Computed values

Calculations on the step in which adsorbed MoO2I2 and adsorbed Zn react to give adsorbed MoO2I and adsorbed ZnI on Mo(110) with harmonic transition-state theory on RPBE//rev-vdW-DF2 (remark: the barrier may be too low, as DFT didn't follow the whole path) yield a log10 of the forward rate constant in s⁻¹ (200 °C, per site at unit coverages) of 4.7, a log10 of the forward rate constant in s⁻¹ (300 °C, per site at unit coverages) of 6.1 and a log10 of the forward rate constant in s⁻¹ (400 °C, per site at unit coverages) of 7.1.

With harmonic transition-state theory on RPBE//rev-vdW-DF2, we obtain for the reaction Ru(acac)* → Ru(CH3C(O)CHC(CH2)O)* + H* on Ru(10-11) (acac: acetylacetonate) (remark: close to its periodic image, so may depend on the cell's size; the barrier may be too low, as DFT didn't follow the whole path) a log10 of the forward rate constant in s⁻¹ (200 °C) of 8.3, a log10 of the forward rate constant in s⁻¹ (300 °C) of 9.1, a log10 of the forward rate constant in s⁻¹ (400 °C) of 9.6 and a log10 of the backward rate constant in s⁻¹ (300 °C, per site at unit coverages) of 5.1.

Calculations on the H-transfer step from adsorbed CH2CHCHCHO to the Rh(211) surface, CH2CHCHCHO* → CH2CHCHCO* + H* with harmonic transition-state theory on r2SCAN+rVV10//rev-vdW-DF2 (remark: the same calculation in rev-vdW-DF2 missed its lab check on barriers; the slab's lower magnetic state isn't used) yield a log10 of the forward rate constant in s⁻¹ (200 °C) of 5.9, a log10 of the forward rate constant in s⁻¹ (300 °C) of 7.1, a log10 of the forward rate constant in s⁻¹ (400 °C) of 7.9 and a log10 of the backward rate constant in s⁻¹ (300 °C, per site at unit coverages) of 6.3.

With harmonic transition-state theory on optB88-vdW//rev-vdW-DF2, we obtain for the Co(C2H5)Cl* + H* → CoCl* + C2H6* step on the (110) surface of CoAl with mixed Al/Co termination (remark: the same calculation in rev-vdW-DF2 missed its lab check on barriers; the program warned about an electronic state; only an estimate, as no saddle converged) a log10 of the forward rate constant in s⁻¹ (200 °C, per site at unit coverages) of 7.8, a log10 of the forward rate constant in s⁻¹ (300 °C, per site at unit coverages) of 8.8, a log10 of the forward rate constant in s⁻¹ (400 °C, per site at unit coverages) of 9.5 and a log10 of the backward rate constant in s⁻¹ (300 °C, per site at unit coverages) of 7.5.

With harmonic transition-state theory on RPBE//rev-vdW-DF2, we obtain for Ni(CO)3* → Ni(CO)2* + CO* on Ni-terminated δ-Ni2Si(100) (lattice parameters b < a < c) a log10 of the forward rate constant in s⁻¹ (200 °C) of 10.2, a log10 of the forward rate constant in s⁻¹ (300 °C) of 10.7, a log10 of the forward rate constant in s⁻¹ (400 °C) of 11.1 and a log10 of the backward rate constant in s⁻¹ (300 °C, per site at unit coverages) of 7.4.

Calculations on formation of cyclo[CCH2CH2CHCCH2CH2CH]* and H* from cyclo[CCH2CH2CHCHCH2CH2CH]* on the Ir(111) facet with harmonic transition-state theory on optB88-vdW//rev-vdW-DF2 (remark: the same calculation in rev-vdW-DF2 missed its lab check on barriers) yield a log10 of the forward rate constant in s⁻¹ (200 °C) of 11.4, a log10 of the forward rate constant in s⁻¹ (300 °C) of 11.7, a log10 of the forward rate constant in s⁻¹ (400 °C) of 11.8 and a log10 of the backward rate constant in s⁻¹ (300 °C, per site at unit coverages) of 7.0.

Calculations on the reaction Al(CH3CH(CH2)CH3)3* → Al(CH3CH(CH2)CH3)2* + CH3CH(CH2)CH3* on Al/Ni-terminated NiAl(110) precovered with 12.2 Al per nm² (1.64 nm² cell) with harmonic transition-state theory on rev-vdW-DF2 (remark: this method missed its lab check on clean surfaces' barriers; may be too fast, as any rise to the separated fragments isn't counted) yield a log10 of the forward rate constant in s⁻¹ (200 °C) of 12.5, a log10 of the forward rate constant in s⁻¹ (300 °C) of 12.6, a log10 of the forward rate constant in s⁻¹ (400 °C) of 12.6 and a log10 of the reaction probability per collision from the gas (300 °C) of 0.0.

Calculations on the reaction Ni(CH2CHCH2)(Cp)* → Ni(CH2CHCH2)* + (Cp)* on Ni/Si-terminated NiSi(111) precovered with 13.0 Si per nm² (1.16 nm² cell) with harmonic transition-state theory on RPBE//rev-vdW-DF2 (remark: DFT didn't follow the whole path; the reactant is unbound in this method, so this means little) yield a log10 of the forward rate constant in s⁻¹ (200 °C) of 5.1, a log10 of the forward rate constant in s⁻¹ (300 °C) of 6.6 and a log10 of the forward rate constant in s⁻¹ (400 °C) of 7.7.

Calculations on the reaction RuO(OH)* + H* → RuO* + H2O* on Al-terminated RuAl(100) with harmonic transition-state theory on optB88-vdW//rev-vdW-DF2 (remark: the same calculation in rev-vdW-DF2 missed its lab check on barriers; a lower path, on which other bonds change too, may exist; only an estimate, as no saddle converged) yield a log10 of the forward rate constant in s⁻¹ (200 °C, per site at unit coverages) of 0.4, a log10 of the forward rate constant in s⁻¹ (300 °C, per site at unit coverages) of 2.7 and a log10 of the forward rate constant in s⁻¹ (400 °C, per site at unit coverages) of 4.2.

With harmonic transition-state theory on r2SCAN+rVV10//rev-vdW-DF2, we obtain for the reaction NH2* → NH* + H* on Si-terminated tetragonal MoSi2(112) (remark: the same calculation in rev-vdW-DF2 missed its lab check on barriers) a log10 of the forward rate constant in s⁻¹ (200 °C) of -4.7, a log10 of the forward rate constant in s⁻¹ (300 °C) of -1.8, a log10 of the forward rate constant in s⁻¹ (400 °C) of 0.3 and a log10 of the backward rate constant in s⁻¹ (300 °C, per site at unit coverages) of -2.3.

With harmonic transition-state theory on RPBE//rev-vdW-DF2, we obtain for the reaction (EtCp)* → cyclo[C(CHCH3)CHCHCHCH]* + H* on Si-terminated IrSi(011) (axes b < a < c) a log10 of the forward rate constant in s⁻¹ (200 °C) of 5.7, a log10 of the forward rate constant in s⁻¹ (300 °C) of 6.9, a log10 of the forward rate constant in s⁻¹ (400 °C) of 7.8 and a log10 of the backward rate constant in s⁻¹ (300 °C, per site at unit coverages) of 8.2.

Calculations on the NH3* + Br* → NH2* + HBr* step on the (100) surface of TiN with mixed N/Ti termination with harmonic transition-state theory on rev-vdW-DF2 (remark: this method missed its lab check on barriers; freeing the products takes more than this barrier; a lower minimum lies just before the saddle; no saddle was found on the path; a reactant or product has no intact minimum) yield a log10 of the forward rate constant in s⁻¹ (200 °C, per site at unit coverages) of -6.8, a log10 of the forward rate constant in s⁻¹ (300 °C, per site at unit coverages) of -3.1 and a log10 of the forward rate constant in s⁻¹ (400 °C, per site at unit coverages) of -0.5.